First-principles data

Calculations on PtAg2CuAl4 (space group P3m1) with HSE06 yield an atomic volume of 16.0 Å^3/atom.
Calculations on SrLa2S2F4 (space group I4/mmm) (-1% biaxial strain in the (001) plane) with r2SCAN yield a minimum optical phonon frequency ω_min at the Γ point (imaginary modes negative) of 74.15 1/cm.
Calculations on K3Na6As2P (space group Immm) with HSE06 yield a minimum optical phonon frequency ω_min at the Γ point (imaginary modes negative) of 51.45 1/cm.
Calculations on Nb3Al5 (space group Cmmm) with r2SCAN (remark: without LO-TO splitting) yield a highest-frequency Γ mode without LO–TO splitting of 355 1/cm.
With PBEsol, we obtain for Sc2MgO4 (space group R3m) an atomic volume of 12.0 Å^3/atom.
With PBEsol, we obtain for ordered K2Se0.5Te0.5 (space group R-3m) a static εr of 6.2.
Calculations on RbCa2Cl5 (space group Immm) (+1.2% shear strain between [010] and [100]) with PET-OMAD-S (machine-learned potential) yield a minimum optical phonon frequency ω_min at the Γ point (imaginary modes negative) of 40.76 1/cm.
With PBEsol, we obtain for MoPt3 (space group Pmmn) (remark: without LO-TO splitting) a highest-frequency Γ mode without LO–TO splitting of 202 1/cm.
With SG4, we obtain for L12 Pt3In (space group Pm-3m) an electronic density of states near the Fermi level (within about 0.2 eV) of 0.745 states/eV per atom and an average Fermi velocity of 3.963 10⁵ m/s.
With r2SCAN, we obtain for ordered Ge0.5Si3.5C (space group R3m) (-3% biaxial strain in the (0001) plane, other dimensions held) a minimum optical phonon frequency ω_min at the Γ point (imaginary modes negative) of 79.03 1/cm.
With PBE0+SOC, we obtain for MgSeO4 (space group I-4) a calculated minimum direct band gap of 7.068 eV.
Calculations on Ni2CuIn (space group P4/mmm) with LDA yield an atomic volume of 12.3 Å^3/atom.
Calculations on Mg2GeO4 (space group I-42d) with r2SCAN yield a maximum phonon frequency at Γ (simulation cell) of 781.3 1/cm.
With HSE06, we obtain for ZrNb4 (space group C2/m) (on the lattice of TiNb4) (remark: without LO-TO splitting) a highest-frequency Γ mode without LO–TO splitting of 186 1/cm.
Calculations on In3Al2As5 (space group I-4m2) (on the lattice of In3Al2P5) with MS-PBEl yield a calculated minimum direct band gap of 1.094 eV.
Calculations on Cs2SnCd2Te4 (space group C2/m) with PET-OMat-S (machine-learned potential) yield a shear modulus (VRH average) of 9.67 GPa, a Young's modulus (Voigt–Reuss–Hill average) of 24.50 GPa, a Poisson's ratio (Voigt–Reuss–Hill average) of 0.266, a polycrystalline longitudinal sound velocity of 2.425 km/s, a transverse sound velocity vt of the polycrystalline aggregate of 1.368 km/s and a θD from the mean sound velocity of 132.5 K.
Calculations on trigonal Li2ZrF6 with QSGW yield a calculated minimum direct band gap of 13.25 eV.
Calculations on AcAgOSe (space group P4/nmm) (+1.5% biaxial strain in the (110) plane, other dimensions held) with MACE-MPA-0+D3(BJ) (machine-learned potential) yield an average of the two in-plane principal stresses (tension taken as positive) of 2.569 GPa.
Calculations on ordered Rb0.5K0.5MgAs (space group P4mm) with PBEsol yield an atomic volume of 27.3 Å^3/atom.
Calculations on Ba3Lu2S6 (space group I4/mmm) with r2SCAN+D3(BJ)-ATM yield a formation energy of -2.44 eV per atom.
Calculations on Ca6SeSTe4 (space group C2/m) with PBEsol yield a static εr of 12.8.
With r2SCAN, we obtain for Ta4CoGe (space group I422) an atomic volume of 16.0 Å^3/atom.
With PBEsol, we obtain for GaIn2As2Sb (space group I-4m2) a bulk modulus of 53 GPa.
Calculations on W3Ti (space group Fm-3m) (on the lattice of W3Mo) with PBEsol yield an intrinsic resistivity at 300 K of 7.0 μΩ-cm.
Calculations on HfTiNbCu (space group P4mm) (on the lattice of HfTiNbAu) with PBEsol yield a ρλ perpendicular to the c-axis of 6.900 10⁻¹⁶ Ω m² and an out-of-plane (c-axis) ρλ product of 12.55 10⁻¹⁶ Ω m².
Calculations on YZrN2 (space group R-3m) with PBEsol yield a bulk modulus of 220 GPa.
With BEEF-vdW, we obtain for TiRu5Si4 (space group P4/mmm) a calculated band gap of 0.00 eV.
Calculations on ordered LaLuS2Te0.5Se0.5 (space group C2) with HISS yield a harmonic mean of the directional hole effective masses of 1.075 m0 and a maximum phonon frequency at Γ (simulation cell) of 331.3 1/cm.
With r2SCAN+D4, we obtain for Ag2ZnCl4 (space group I-4) a harmonic mean of the directional hole effective masses of 2.456 m0.
With r2SCAN, we obtain for Hg4Zn3Se2Te5 (space group R3m) a lattice parameter along the a axis of 4.421 Å, a cell length c of 76.27 Å, a density of 6.924 g/cc, an average nearest-neighbour interatomic distance of 2.657 Å, a shortest Te nearest-neighbour distance of 2.637 Å and a distance from tellurium to the furthest atom in its first coordination sphere of 2.831 Å.
With HSE06, we obtain for Fe2BiSbO8 (space group Immm) a magnetization M of 0.00 Bohr magnetons per atom.
With PET-MAD-S 1.6 (machine-learned potential), we obtain for SiGe2 (space group P-3m1) a formation energy of 0.00 eV per atom.